Calculated properties

crystal  space group  functional  result
monoclinic Pu2MgCl6  No. 12  r2SCAN+rVV10  size of the spin moment per plutonium atom with spin-orbit interaction included 4.98 Bohr magnetons; total spin moment M_spin with spin–orbit coupling (SOC) 11.74 μB per formula unit
trigonal CrCaKBr6  No. 163  r2SCAN+U+rVV10  magnetic moment per atom 0.33 μB per atom
Rb3FeS3  P21/c  r2SCAN+rVV10  electron effective mass along b 36 m_e; me* (5° from [001]) 38 m_e
PdBiSb  P21/m  r2SCAN+rVV10  4d-projected electron count per Pd site in the occupied bands 9.3; EF-referenced center of mass of the occupied Pd 4d partial DOS -3.70 eV; 6s-projected electron count per Bi site in the occupied bands 1.9; EF-referenced center of mass of the occupied Bi 6s partial DOS -10.99 eV; 6p-projected electron count per Bi site in the occupied bands 3.1; EF-referenced center of mass of the occupied Bi 6p partial DOS -3.05 eV
tetragonal AuAsTe2  No. 123  r2SCAN+rVV10  interband ε2 at 3 eV 9.1; interband ε2 at 5 eV 3.3
tetragonal GaAu2Y3  No. 123  r²SCAN  4d-projected electron count per Y site in the occupied bands 2.1; EF-referenced center of mass of the occupied Y 4d partial DOS -2.54 eV; 5d-projected electron count per Au site in the occupied bands 9.6; EF-referenced center of mass of the occupied Au 5d partial DOS -5.07 eV; 4s-projected electron count per Ga site in the occupied bands 1.2; EF-referenced center of mass of the occupied Ga 4s partial DOS -6.39 eV
BeBrCl  Ima2  r2SCAN+rVV10  4p-projected electron count per Br site in the occupied bands 5.2; bromine 4p band centre (filled states only, valence band top at zero) -1.31 eV; 3p-projected electron count per Cl site in the occupied bands 5.3; chlorine 3p band centre (filled states only, valence band top at zero) -2.35 eV
Hf2Co3Ru  R-3m  r²SCAN  Hf local moment -0.23 Bohr magnetons; Ru local moment 0.55 Bohr magnetons; Co local moment 1.56 Bohr magnetons
tetragonal Al4Pd3ScLa2  No. 115  r²SCAN  ΔEf -0.73 eV/atom
trigonal Ta3TeIBr6  No. 156  r2SCAN+rVV10 shifted to the HSE06 gap  calculated onset–gap separation (E_onset − E_gap) 0.00 eV; direct optical absorption onset E_onset at 10 μm⁻¹ 1.89 eV; coefficient of direct absorption for 589 nm light 2.4 per μm; η_max of an ideal 0.5 μm thick solar cell (direct transitions only) 30.2 %
tetragonal SnPt4Ca2Si3  No. 115  r²SCAN  energy width ΔE of the hyperbolic window 0.00 eV; mean imaginary dielectric constant ε₂ due to interband transitions at wavelengths of 800 to 2500 nm 39
orthorhombic ZnCuSb2  No. 38  r²SCAN  dNN(Cu–Zn) 2.55 angstrom; dNN(Cu–Sb) 2.67 angstrom; dNN(Zn–Sb) 2.68 angstrom
cubic ZrMg6S8  No. 225  r2SCAN with spin–orbit coupling  valence-band spin-orbit splitting ΔSO 0.10 eV; valence-band spin-splitting energy 0.00 meV; α (VB spin splitting) 0.00 eV Å; conduction band spin-splitting energy 0.00 meV; CB spin-splitting coefficient α 0.00 eV Å
orthorhombic Ga6IrRh5  No. 71  r²SCAN  dNN(Rh–Ga) 2.59 angstrom; dNN(Ir–Ga) 2.61 angstrom
monoclinic Co3CuCaSr3O12  No. 6  r2SCAN+U  magnetic moment per atom 0.39 μB per atom
monoclinic K2Ni(C4O2S2)2·2H2O  No. 14  r2SCAN+rVV10  hole mass mh at 8 degrees from [101] 2.2 m_e; hole mass mh at 26 degrees from [10−1] 10 m_e; effective hole mass parallel to b 11 m_e
rhombohedral NiNaAsO4  No. 148  r2SCAN+U  Ni quadrupolar coupling magnitude 0.475 MHz; highest NQR transition frequency for Ni 0.238 MHz; electric field gradient (EFG) Vzz at arsenic nuclei -7.34 ×10²¹ V/m²; asymmetry parameter of the electric field gradient at As 0.00; As quadrupolar coupling magnitude 55.2 MHz; highest NQR transition frequency for As 27.6 MHz
La6PdCl11  C2/m  r2SCAN+rVV10  mean Bader atomic volume of lanthanum 22.6 Å³; mean Bader atomic volume of palladium 35.3 Å³; mean Bader atomic volume of chlorine 29.2 Å³
hexagonal Ru3V  No. 194  r²SCAN  ρ × λ (worst axis) 8.71 ×10⁻¹⁶ Ω m²; spin polarization of the current 12 %
PbBi6S10  R-3m  r2SCAN shifted to the HSE06 gap with spin–orbit coupling  calculated onset–gap separation (E_onset − E_gap) 0.16 eV; direct optical absorption onset E_onset at 10 μm⁻¹ 1.66 eV; coefficient of direct absorption for 589 nm light 27 per μm; η_max of an ideal 0.5 μm thick solar cell (direct transitions only) 18.1 %
TiTa3Fe4  P4/mmm  r²SCAN  color coordinate L* 78; a* value 2; b* value 0.00; CIELAB chroma C* 2
tetragonal Ga4MnZnSe8  No. 81  r2SCAN+rVV10  slope of ln(magnetic moment) vs. ln(volume) 0.05; K 44.4 GPa
Sc2Rh5GeB2  P4/mbm  r²SCAN  dNN(Rh–B) 2.20 angstrom; dNN(Rh–Ge) 2.60 angstrom; dNN(Sc–B) 2.61 angstrom
Zr3Zn3Al2  Cmcm  r²SCAN  intraband plasma frequency 2.35 eV; Fermi-surface rms average of vF 2.50 ×10⁵ m/s; figure of merit ρ0λ 24.9 ×10⁻¹⁶ Ω m²; lowest Drude plasma frequency 2.00 eV; largest principal plasma frequency 2.53 eV; figure of merit ρλ along the optimal transport axis 20.4 ×10⁻¹⁶ Ω m²
triclinic KMo2P4O14  No. 2  r2SCAN+U  Néel temperature 12 K; mean-field ordering temperature 16 K; ΘCW 5.0 K; magnon energy bandwidth 6.0 meV; maximum magnon velocity v_max 1.2 km/s; lowest magnon velocity 0.71 km/s
monoclinic PuNp2Rb2Se6  No. 12  r2SCAN+rVV10  ΔEf -1.76 eV/atom
tetragonal CuPd6Fe  No. 123  r²SCAN  450 nm reflectance 66 %; 550 nm reflectance 68 %; 633 nm reflectance 71 %; 650 nm reflectance 71 %
tetragonal W4NbTa5  No. 123  r²SCAN  interband ε2 at 3 eV 18; interband ε2 at 5 eV 22
tetragonal FeYSb2  No. 129  r²SCAN  size of the spin moment per iron atom with spin-orbit interaction included 3.08 Bohr magnetons; total spin moment M_spin with spin–orbit coupling (SOC) 3.04 μB per formula unit
tetragonal Pu3KCs4O12  No. 87  r2SCAN+U  mean Bader atomic volume of cesium 30.1 Å³; mean Bader atomic volume of potassium 17.9 Å³; mean Bader atomic volume of plutonium 13.9 Å³; mean Bader atomic volume of oxygen 14.6 Å³
monoclinic URb2S3  No. 12  r2SCAN+rVV10  size of the spin moment per uranium atom with spin-orbit interaction included 1.81 Bohr magnetons
cubic Ru2MnAs  No. 225  r²SCAN  slope of ln(magnetic moment) vs. ln(volume) 0.56; K 224 GPa